DFT results

Compound & Case & Method & Remark & Isotropic ¹⁷⁷Hf hyperfine coupling a [MHz] & Axial ¹⁷⁷Hf hyperfine coupling b (A∥ = a + 2b) [MHz] \\
\hline
baddeleyite-type HfO$_2$ & vanadium on the hafnium site, charge 0, spin 1/2, about C1 symmetry, nucleus: Hf with 7 O at 2.04 to 2.24 Å, 3.39 Å from the atom with the most spin & DD-PBE0 on HSE06 geometries & hardly checked against measurements for such a metal; the isotropic part lacks core polarization & 12.0 & 0.56 \\